1. baddeleyite-type hafnium oxide, Te incorporated on the O sublattice, charge 0, on the O site with 3 Hf at 2.04 to 2.14 Å, atom: Hf with 6 O at 2.02 to 2.38 Å and 1 Te at 2.58 Å, 2.6 Å from the defect: PBEsol ΔSCF on r²SCAN geometries (remark: such values missed their lab check, which had only other elements; the frozen core may make Hf's shifts 10 to 20% too large) Hf 4f core-level binding energy shift from the defect-free crystal -0.46 eV
2. uncovered Pt(111) substrate, one impact of a neutral 14.3 eV Xe atom, approach at 45° from perpendicular, extrapolated incoming path passing two first-layer Pt atoms at 0.92 and 1.05 Å, target temperature 0 K: r²SCAN molecular dynamics (remark: not checked against measurements; one trajectory, not a mean) final number of broken substrate bonds 0.00
3. copper in Fm3̄m, substitutional Pd impurity: RPBE + defect scattering theory dρ_0/dc (c → 0) 0.771 μΩ cm per at.%
4. isolated neutral W–Tl atom pair, lowest state found, E(AB) − E(A) − E(B): scalar-relativistic CCSD(T) (remark: not checked against measurements; lacks spin-orbit coupling, which matters here) interaction energy at a separation of 1.2 Å 140.8 eV, interaction energy at a separation of 1.3 Å 93.57 eV, interaction energy at a separation of 1.6 Å 27.68 eV, interaction energy at a separation of 1.8 Å 11.88 eV, interaction energy at a separation of 2.2 Å 0.800 eV, interaction energy at a separation of 2.4 Å -0.992 eV
5. BOI⁻(g) → BO⁻(g) + I(g): ωB97M-V//ωB97X-D3(BJ) (remark: not checked against measurements) dissociation energy (T = 0 K) 1.66 eV
6. amorphous indium gallium zinc oxide with an atomic ratio of In:Ga:Zn = 4:1:1, O atom (bonded to 3 In and 1 Ga; 3.12 Å from the defect) at an O vacancy holding one H (charge -1; as H on metal; the missing O was bonded to 3 In and 1 Zn; nearest metals Ga at 1.7 Å, In at 1.7 Å, In at 2.5 Å, In at 2.9 Å and Zn at 3.2 Å): LAK on r²SCAN geometries (remark: such values missed their lab check; a learned potential made the glass; metals trap two of the electrons, and in HSE06 such forms are almost never as stable as charge +1; the sign means little, as η is near 1) electric quadrupole coupling constant C_Q of the O-17 nucleus -2.42 MHz
7. low-density non-crystalline InGaZnO₄ (mass density 4.75 g/cm³), O atom (bonded to 2 In and 1 Zn; to 3 In without the defect; 3.31 Å from the defect) at interstitial H (charge -1; as a hydroxyl; nearest metals Ga at 2.5 Å, Zn at 2.7 Å, In at 2.8 Å, In at 3.1 Å and In at 3.1 Å): r²SCAN (remark: not checked against measurements; a learned potential made the glass; metals trap two of the electrons, and in HSE06 such forms are almost never as stable as charge +1; includes a lasting rearrangement of the glass; without the cell's charged background, about 0.2 eV higher per unit of positive charge; with the core hole its sign may differ) initial-state ΔBE(O 1s) vs. the O mean in the defect-free film -0.64 eV, initial-state oxygen 1s core-electron binding energy minus that of the same atom without the defect -0.28 eV
8. gas-phase reaction MeCpH → cyclo[C(CH2)CH2CHCHCH] + H, MeCpH: 1-methylcyclopentadiene: ωB97M(2)//PBE0-D3(BJ) (remark: not checked against measurements) ΔH_rxn at 298 K 346.3 kJ mol⁻¹
9. gaseous PtOCl, name: chlorooxoplatinum: ωB97X-D3(BJ) (remark: a ground state's spin is unsure) distance between the platinum and oxygen atoms 1.714 Å, distance between the platinum and chlorine atoms 2.171 Å, bond angle ∠(Cl–Pt–O) 148 deg
10. amorphous Al2O3 with 7.2 OH per nm², N atom (bonded to 2 C and Mo; accepting an H bond from O; one of 2 alike) of intact adsorbed Mo(NMe2)4, coverage 0.90 per nm²: PBEsol ΔSCF on r²SCAN+rVV10 geometries (remark: not checked against measurements; one small patch, and a learned potential made the glass; the surface is metastable, as it has a lower form; at best metastable, as a reacted form is lower) core-level N 1s binding-energy shift (relative to N bonded to 2 C and Mo in gaseous Mo(NMe2)4) 0.26 eV
11. amorphous indium-gallium oxide (1:1 In:Ga), In atom (neighbours O at 2.04, 2.11, 2.18, 2.28 and 2.39 Å; H at 1.95 Å; nearest metal Ga at 2.95 Å; 1.95 Å from the defect) at interstitial H (charge 0; as H on metal; nearest metals In at 1.9 Å, Ga at 2.3 Å, In at 2.5 Å, Ga at 2.9 Å and In at 3.1 Å): r²SCAN (remark: a learned potential made the glass; the structure isn't a minimum in HSE06; this form is never the stable one in HSE06) s-projected atomic spin population (PAW sphere) -0.012 electrons, on-site p spin magnetisation within the PAW radius 0.017 electrons, d-orbital spin population in the atom's PAW sphere 0.027 electrons
12. isolated neutral Br–Te atom pair, lowest-lying state found, unrestricted orbitals: scalar-relativistic ωB97M-V (remark: unlike r2SCAN's) net number of unpaired spins at a separation of 0.6 Å 3, net number of unpaired spins at a separation of 0.7 Å 1
13. free-standing (111) slab of polar orthorhombic (Pca21) Hf₀.₅Zr₀.₅O₂ with 5 cation layers, polarization along c, alternating Hf/Zr cation planes, biaxially strained by +1.5%, bare surfaces: LDA on r²SCAN+rVV10 geometries (remark: not checked against measurements) E_rel of the parent bulk at equal strain (ref. unstrained bulk m-phase, P21/c) 79.2 meV per cation, vacuum level on the side the polarization points toward minus that on the opposite side -1.16 eV
14. gas-phase reaction TeH(CF3) → TeH + CF3: a collision-limit estimate on PBE0-D3(BJ) (remark: not checked against measurements; spin-orbit coupling is treated only roughly) upper limit of log10 k∞ (k∞ in s⁻¹) at 200 °C -5.1, upper limit of log10 k∞ (k∞ in s⁻¹) at 300 °C -1.3, upper limit of log10 k∞ (k∞ in s⁻¹) at 400 °C 1.4
15. magnesium oxide in Fm3̄m, under uniaxial tension along [111], all other stress components relaxed: r²SCAN (remark: this method missed its lab check; in r2SCAN an instability sets in before the peak) theoretical tensile strength, taken at the first true-stress peak 79.3 GPa, σ_ideal/E 0.218
16. extra H atom at an interstitial site near the amorphous SiO₂/amorphous InGaZnO₄ interface, 0.6 Å inside a-InGaZnO₄ from interface 2, O coordination number 1 (q = +1) and 1 (q = -1): HSE06 (remark: one site in one model; the H stays a proton, with its electrons on the stack's own atoms; its depth differs with its charge) total spin magnetic moment (q = -1) 0.00 μ_B, shortest bond length of the H atom, to O, charge state -1 0.996 Å, intrinsic atomic orbital (IAO) partial charge of H in charge state -1 0.36 e
17. the reaction CHOH* → COH* + H* on Al-terminated Al3Ti(110): rev-vdW-DF2 (remark: this method missed its lab check) energy barrier for the surface reaction from the adsorbed initial state 0.47 eV
18. uncovered W(100) substrate, one impact of a neutral 8 eV He atom, normal incidence, impact parameters 1.36 Å to top-layer W and 1.23 Å to W at depth 1.5 Å, slab at 0 K, depth measured from the topmost host atom, positive inward: r²SCAN molecular dynamics (remark: one trajectory, not a mean) lattice kinetic energy of the slab at time 100.5 fs 0.32 eV
19. SF₆ on an initially clean (101̄0) surface of AlN, molecular adsorption, coverage 1.08 nm⁻²: r²SCAN+rVV10 (remark: at best metastable, as a reacted form is lower in r2SCAN+rVV10) shortest adsorbate–surface F–Al distance 2.13 Å, largest adsorption-induced change in S-F bond length 0.076 Å
20. gas-phase dissociative electron attachment e⁻ + B(tBu)Cl2 → BCl2⁻ + tBu: ωB97M-V//ωB97X-D3(BJ) (remark: not checked against measurements) 0 K thermochemical limit for the reaction 2.77 eV
21. reaction 2 Ni(CH2CHCH2)Cp(g) + SiCl4(g) + 8/5 H2(g) → Ni2Si(s) + 16/5 CpH(g) + 4 HCl(g): RPBE//rev-vdW-DF2 (remark: this method missed its lab check, putting depositions too far uphill) ΔE_elec of reaction 0.73 eV, ΔG at 200 °C with each gas at 1 bar -1.24 eV, ΔG at 300 °C with each gas at 1 bar -1.62 eV, ΔG at 400 °C with each gas at 1 bar -2.00 eV
22. dissociation step *Mo(CO)₅ → *Mo(CO)₄ + *CO on the (110) facet of Mo: RPBE//rev-vdW-DF2 (remark: the barrier may be too low, as DFT didn't follow the whole path) energy barrier for the surface reaction from the adsorbed initial state 0.13 eV
23. Ge(110) surface with each topmost Ge atom bonded to one H atom, etch step (*Ge)(*GeH)2GeH + H2O(g) + H2O(g) → (*GeH)2GeH(OH) + *GeH + H2O(g) (H2O breaking the Ge-Ge back bond, with a second H2O as the proton's relay), in-plane cell area of 1.36 nm²: r²SCAN+rVV10 (remark: its k-points omit Γ, so the gap may be too wide) highest occupied level of the slab relative to the vacuum level before reaction -4.97 eV, vacuum-aligned LUMO level of the starting slab -2.84 eV, E_HOMO of the reacted slab (E_vac = 0, any gas product removed) -4.84 eV, lowest unoccupied energy level of the slab relative to vacuum after the reaction step and removal of any gaseous product -2.70 eV
24. an O vacancy near the interface of HfO2/SiO2 on Si(001), 2.1 Å into the amorphous SiO2 from interface 3, the second interface of SiO2 with HfO2, total charge 0, reaction: Si-Si + H2 → Si-H + H-Si: r²SCAN (remark: one path at one site in one model; not checked against measurements) forward energy barrier 1.56 eV, Ea,rev 3.39 eV, energy of reaction (final minus initial state) -1.83 eV